Calculated properties

## Cu2SiTe3 (Cc)
DFT (LDA) results
remark: doubtful: it includes the strain energy of another functional's geometry
E$_{f}$: 0.10 eV per atom